Calculated properties

compound & space group & method & calculated bandgap energy [eV] \\
\hline
Zn$_{2}$SnSiN$_{4}$ & Pmn2$_{1}$ & HSE06 & 2.6 \\